{"formula": "tetragonal Mg5HfAg4 (110)", "sg": "No. 123", "case": "4.5 Å slab", "xc": "DFT-r2SCAN", "mean distance to the nearest neighbour [Å]": 2.812, "distance between the film's outermost nuclei [Å]": 2.929, "shortest distance between two atoms [Å]": 2.789}
{"formula": "tetragonal Rh8Al", "sg": "No. 139", "xc": "DFT-PBEsol", "remark": "without LO-TO splitting", "top optical phonon [cm⁻¹]": 292}
{"formula": "rhombohedral V2WMo2 (0001)", "sg": "No. 166", "case": "4.4 Å slab", "xc": "r²SCAN+SOC", "density of states within about 0.2 eV of the Fermi level [states/eV per atom]": 1.063}
{"formula": "orthorhombic Ti2ZnAl3 (100)", "sg": "No. 65", "case": "5.8 Å slab", "xc": "DFT (LDA)", "work function [eV]": 3.9}
{"formula": "rhombohedral Hf3Zr4TiN8", "sg": "No. 166", "case": "sulfur-on-nitrogen substitution (next to 3 Hf and 3 Zr), substituted fraction x = 1/16", "xc": "DFT-r2SCAN", "lattice constant a [Å]": 6.453, "lattice constant c [Å]": 15.92, "mean distance from the doped site to its 6 nearest neighbours [Å]": 2.453, "change in volume per atom [%]": 3.146}
{"formula": "tetragonal CePd2Si2", "sg": "No. 139", "xc": "DFT-HSE06", "net moment [μB per atom]": 0.2}
{"formula": "orthorhombic Nb2MnFe2Al", "sg": "No. 63", "xc": "rev-vdW-DF2", "remark": "doubtful: it includes the strain energy of another functional's geometry", "energy of formation [eV per atom]": -0.3}
{"formula": "trigonal GaAl5P6", "sg": "No. 157", "case": "zinc-on-aluminum substitution (site 1 of 2), substituted fraction x = 1/15", "xc": "r²SCAN+D4", "calculated widest gap near the Fermi level [eV]": 1.942, "calculated gap between filled and empty levels [eV]": 0.000}
{"formula": "orthorhombic Sr4Fe4O11", "sg": "No. 65", "case": "selenium-on-oxygen substitution (site 2 of 3), substituted fraction x = 1/22", "xc": "DFT-r2SCAN", "remark": "not the ground state", "substitution energy [eV]": 5.0}
{"formula": "rhombohedral NbW3S8", "sg": "No. 166", "xc": "SCAN+rVV10", "density of states within about 0.4 eV of the Fermi level [states/eV per atom]": 0.367}
{"formula": "monoclinic Sr5Zn2", "sg": "No. 15", "xc": "PET-OMat-S (machine-learned potential)", "bulk modulus [GPa]": 16}
{"formula": "orthorhombic SrZnOTe (100)", "sg": "No. 36", "case": "6.4 Å slab", "xc": "HISS", "electron affinity [eV]": 2.1}
{"formula": "orthorhombic Cd3HgSe2S2", "sg": "No. 38", "xc": "DFT-PBEsol", "shear modulus (Hill average) [GPa]": 15.80, "Young's modulus (Hill average) [GPa]": 43.34, "highest zone-centre vibration of the computed cell [cm⁻¹]": 268.1, "energy of mixing from Cd3HgS4 and Cd3HgSe4 in the Amm2 structure [meV/atom]": 5.742, "Poisson's ratio (Hill average)": 0.372, "longitudinal speed of sound in a polycrystal [km/s]": 3.619}
{"formula": "ScSe2", "case": "nanosheet", "xc": "HISS", "electron affinity [eV]": 4.0}
{"formula": "hexagonal MnSn (10-10)", "sg": "No. 191", "case": "16.9 Å slab", "xc": "HISS", "calculated band gap [eV]": 0.0}
{"formula": "beta-Sn3N4", "sg": "P63/m", "xc": "MS2", "volume [Å³ per atom]": 17}